Computed values

We ran PET-OMAD-S+D3(BJ) (machine-learned potential) on ordered Ba₂PdTe₀.₅S₀.₅ [Imma] and found that its compression modulus is 44 GPa.

We ran PET-OMat-S (machine-learned potential) on Y2S2Te [Immm] and found that its compression modulus is 47 GPa.

We ran DFT-PBEsol on Mn2 O6 Pb1 [P3̄1m] (remark: not the ground state) and found that its compression modulus is 102 GPa.

We ran MACE-MPA-0 (machine-learned potential) on Nb1 Ru3 Ti2 [P4/mmm] and found that its compression modulus is 217 GPa.

We ran EAM (force field) on Co1 Cu1 Pd2 Ti8 [C2/m] and found that its compression modulus is 127 GPa.

When B2 C1 Rh2 U1 [Fmmm] is calculated with DFT-PBEsol, the compression modulus is 244 GPa.

We ran PET-OMAD-S (machine-learned potential) on La6C2N [C2/m] and found that its compression modulus is 54 GPa.

We ran DFT-PBEsol on ordered Mg₀.₅Zn₀.₅Se [Cm] and found that its compression modulus is 56 GPa.

When Ga1 In2 Mg3 [Cmmm] is calculated with DFT-PBEsol, the compression modulus is 46 GPa.

We ran rVV10 on ZrTi3Se8 [R-3m] and found that its compression modulus is 34 GPa.

We ran PET-OMAD-S (machine-learned potential) on Mo1 Ta4 [I4/m] and found that its compression modulus is 190 GPa.

We ran MACE-MPA-0 (machine-learned potential) on Ge1 Ni1 Si1 Y6 [P6̄] and found that its compression modulus is 59 GPa.

When Cu2 Mn1 Rh5 [I4/mmm] is calculated with DFT-PBEsol, the compression modulus is 234 GPa.

When Co6 Ir1 Ni2 Pt1 [Pm] is calculated with PET-OMat-S (machine-learned potential), the compression modulus is 210 GPa.

When MgAg2GeS4 [Pmn21] is calculated with DFT-PBEsol, the compression modulus is 61 GPa.

We ran PET-MAD-S 1.6 (machine-learned potential) on N5 Nb2 Ta2 [Cm] and found that its compression modulus is 263 GPa.

When Co1 Ni4 Ru3 Si4 [Pm] is calculated with DFT-r2SCAN, the compression modulus is 250 GPa.

When Fe1 Nb1 Ru2 [P4/mmm] is calculated with DFT-r2SCAN, the compression modulus is 234 GPa.

When Sn5 Sr3 [Cmcm] is calculated with DFT-r2SCAN, the compression modulus is 36 GPa.

We ran DFT-HSE06 on HgMoIr2 [P4/mmm] and found that its compression modulus is 238 GPa.

We ran DFT-r2SCAN on Pd4 Te1 [P4̄2₁c] and found that its compression modulus is 140 GPa.

We ran PET-OMAD-S (machine-learned potential) on Ag5 Pt3 Ta1 [Imm2] and found that its compression modulus is 160 GPa.

We ran DFT-PBEsol on Ga2 Te5 [I4/m] and found that its compression modulus is 23 GPa.

We ran MACE-MPA-0 (machine-learned potential) on Ba1 Co1 F6 [R3̄m] and found that its compression modulus is 41 GPa.

When Au1 C2 Ti4 Zn1 [P6̄m2] is calculated with PET-OMAD-S (machine-learned potential), the compression modulus is 138 GPa.

We ran PET-OMAD-S (machine-learned potential) on Mo2 Nb3 W2 [R3̄m] and found that its compression modulus is 221 GPa.

When Co2 Ir1 Ru2 [R3m] is calculated with DFT-r2SCAN (remark: doubtful), the compression modulus is 236 GPa.

We ran PET-OMat-S (machine-learned potential) on Ag1 Mg2 Pd3 Zn2 [Fmmm] and found that its compression modulus is 104 GPa.

When I2 Mg1 S2 Sr2 [I4/mmm] is calculated with DFT-HSE06, the compression modulus is 36 GPa.

When Hf3TiSe5Te3 [P3m1] is calculated with rVV10, the compression modulus is 33 GPa.

When ordered Mg₀.₅Hg₀.₅Te₀.₂₅Se₀.₇₅ [Pm] is calculated with DFT-PBEsol, the compression modulus is 45 GPa.

When Ba2 In6 Sn1 [P3̄m1] is calculated with DFT-PBEsol, the compression modulus is 39 GPa.